Calculated properties

Calculations on the gas-phase reaction [LiMe]2 → 2 LiMe with a collision-limit estimate on PBE0-D3(BJ) (remark: not checked against measurements) yield a log10 of an upper bound on the high-pressure rate constant in s⁻¹ (200 °C) of -5.3, a log10 of an upper bound on the high-pressure rate constant in s⁻¹ (300 °C) of -1.6 and a log10 of an upper bound on the high-pressure rate constant in s⁻¹ (400 °C) of 0.9.
With r2SCAN, we obtain for a Ga atom (bonded to 4 O; 2.80 Å from the defect) at interstitial H (charge -1; as H on metal; nearest metals In at 1.9 Å, In at 2.1 Å, Ga at 2.8 Å, In at 3.0 Å and Ga at 3.0 Å) in amorphous indium gallium zinc oxide with an atomic ratio of In:Ga:Zn = 1:4:1 (remark: not checked against measurements; a learned potential made the glass; usually not the lowest form at this charge; without the cell's charged background, about 0.2 eV higher per unit of positive charge; with the core hole its sign may differ) an initial-state Ga 1s binding-energy shift (relative to its element's mean in the defect-free film) of -0.13 eV and an initial-state Ga 1s binding-energy shift (relative to the same atom without the defect) of -0.11 eV.
With r2SCAN, we obtain for an O atom (bonded to 1 In, 2 Ga and 1 Zn; 2.96 Å from the defect) at an O vacancy (charge 0; the missing O was bonded to 1 In and 2 Ga; nearest metals Ga at 1.7 Å, Ga at 1.8 Å, In at 2.6 Å, In at 3.2 Å and Zn at 3.5 Å) in amorphous indium gallium zinc oxide with an atomic ratio of In:Ga:Zn = 2:3:1 (remark: not checked against measurements; a learned potential made the glass; with the core hole its sign may differ) an initial-state O 1s binding-energy shift (relative to its element's mean in the defect-free film) of 0.85 eV and an initial-state O 1s binding-energy shift (relative to the same atom without the defect) of -0.15 eV.
Calculations on Be on Ga's site next to Mn on Ga's site in wurtzite GaN in P63mc (charge +1, spin 1, about Cs symmetry, nucleus: Ga with 4 N at 1.93 to 2.02 Å, 3.2 Å from the atom with the most spin, mean of 2 alike) with HSE06 (remark: the isotropic part lacks core polarization) yield a principal ⁶⁹Ga hyperfine value (smallest in size) of 25.8 MHz, a principal ⁶⁹Ga hyperfine value (middle in size) of 26.0 MHz and a principal ⁶⁹Ga hyperfine value (largest in size) of 30.8 MHz.
Calculations on Mg-doped antipolar orthorhombic Pbca ZrO2 with 6.25% Mg on the cation sites and 3.12% charge-compensating O vacancies on the O sites (+2% biaxial strain relative to the polar phase's (111) plane, lowest-energy orientation for this phase, one Zr30Mg2O62 SQS cell) with r²SCAN+rVV10 yield a volume per cation site of 34.55 Å³ and a mean in-plane stress (positive if tensile) of 7.2 GPa.
Calculations on adsorbed C2H5 on Mo(110) with preadsorbed Br at 5.3 atoms/nm² (1.12 nm² surface supercell) with rev-vdW-DF2 (remark: this method missed its lab check on clean surfaces; the layer rearranges into a higher form than its reference, and a lower one may exist) yield a formation energy (against CH4(g) and H2(g)) of 1.08 eV and a change in adsorption energy from the clean surface (positive if weaker) of 0.67 eV.
With RPBE//rev-vdW-DF2, we obtain for N2O(a) → NO(a) + N(a) on the Ir(111) surface with a preadsorbed chlorine density of 7.8 atoms/nm² (1.03 nm² surface supercell) (remark: the search may have missed a lower arrangement of the layer; an earlier saddle may be higher; it binds differently on the clean surface) an energy of the transition state less that on the clean surface, both relative to the gas of 1.17 eV.
Calculations on the reaction O-WF5* + MeOH → O-WF4(OMe)* + HF (co-reactant's ligand exchange; following O-H* + WF6 → O-WF5* + HF; the grafted W is bonded to one O of the surface) on OH-terminated α-cristobalite SiO2(101) with 4.9 OH nm⁻² as single silanols (1.63 nm² surface cell) with rev-vdW-DF2//r²SCAN+rVV10 (remark: not checked against measurements) yield an adsorption energy before reaction (negative if bound) of -0.80 eV, a reaction energy (from the separated reactants to the separated products) of -0.25 eV, a reaction energy (from the separated reactants to the adsorbed products, before desorption) of -0.66 eV and a desorption energy of the gaseous product of 0.41 eV.
Calculations on H absorbed at a subsurface interstitial site of the Mo/Si-terminated tetragonal MoSi2(110) surface (H areal density 1.9 nm⁻², energetically preferred site in the top 2.15 Å of the solid) with rev-vdW-DF2 yield a vibrational frequency of H in the fixed host (lowest of three modes) of 558 cm⁻¹, a vibrational frequency of H in the fixed host (middle of three modes) of 1271 cm⁻¹ and a vibrational frequency of H in the fixed host (highest of three modes) of 1588 cm⁻¹.
Calculations on an ordered alloy with osmium at a site fraction x = 1/16 on the tungsten sublattice of W in #229 (W15Os (Pm-3m), neutral cell, [100] uniaxial tension with lateral and shear stresses relaxed) with r2SCAN yield a distance between the W-W neighbours that the load stretches most (at 12.5% tensile strain) of 3.586 Å and a distance between the W-W neighbours that the load stretches most (at 15% tensile strain) of 3.650 Å.
Calculations on gaseous Si(SiMe3)Cl3 (name: trichloro(trimethylsilyl)silane) with binary-encounter-Bethe (BEB) theory on G0W0 levels//ωB97X-D3(BJ) (remark: not checked against measurements) yield an electron energy at the peak of the ionization cross section of 68 eV.
Calculations on an O atom (bonded to 2 In and 2 Zn; 3.28 Å from the defect) at an O vacancy holding two H (charge 0; as two H on metals; the missing O was bonded to 3 In and 1 Zn; nearest metals In at 1.7 Å, Zn at 2.3 Å, In at 2.4 Å, In at 2.7 Å and In at 3.6 Å) in amorphous indium-zinc oxide (1:3 In:Zn) with HSE06 on r²SCAN geometries (remark: such values missed their lab check; a learned potential made the glass) yield a quadrupole coupling C_Q of ¹⁷O of 2.37 MHz.
Calculations on Si–N bond scission by aqueous HF/H3PO4 in the SiN_x model cluster Si(NH2)(OH)2-NHSiH3 (3 additional explicit water molecules, 1 M preassociated etchant, alternative associative pathway, not the lowest path found) with LC-ωPBE-D3(BJ)/SMD//B3LYP-D4 (remark: this method missed its lab check; rough, as a constrained structure stands in for a saddle; ωB97M-V's Si-N barriers are far below those from measured etch rates) yield a Gibbs energy barrier at 25 °C (largest rise from the reactants or any minimum reached first) of 29.4 kJ/mol.
Calculations on gaseous Fe2(C4H14NSi2)4 in the saturated vapor over solid Fe2(C4H14NSi2)4 (C4H14NSi2 has SMILES C[SiH](C)[N-][SiH](C)C) (1 formula unit per primitive cell of the P-1 molecular crystal) with r²SCAN+rVV10//rev-vdW-DF2 (remark: the same calculation in rev-vdW-DF2 missed its lab check on differences between like compounds; melting and decomposition are ignored; the crystal's bond lengths may be wrong, to judge by measurements) yield a mole fraction (at the temperature where the vapor pressure is 1 Torr) of 0.61.
Calculations on an O atom (neighbours Ga at 1.84 Å (which has 4 O), Ga at 1.92 Å (4 O), Zn at 1.98 Å (3 O); 2.45 Å from the defect) at an O vacancy holding one H (charge +1; as H on metal; the missing O was bonded to 1 Ga and 3 Zn; nearest metals Zn at 1.9 Å, Zn at 1.9 Å, Ga at 2.0 Å, Zn at 2.4 Å and Zn at 3.7 Å) in amorphous gallium-zinc oxide (1:1 Ga:Zn) with HSE06 ΔSCF on r²SCAN geometries (remark: not checked against measurements; a learned potential made the glass; without the cell's charged background, about 0.2 eV higher per unit of positive charge) yield a core-level O 1s binding-energy shift (relative to its element's mean in the defect-free film) of 0.07 eV.
With PBEsol on HSE06 geometries, we obtain for the Y_{Al}–O_{i} center in sapphire (Al2O3) (charge +1, spin 1/2, about C1 symmetry, nucleus: Al with 6 O at 1.77 to 1.96 Å, 1.79 Å from the atom with the most spin) (remark: the isotropic part lacks core polarization) an isotropic ²⁷Al hyperfine coupling a of -12.0 MHz and an axial ²⁷Al hyperfine coupling b (A∥ = a + 2b) of 1.15 MHz.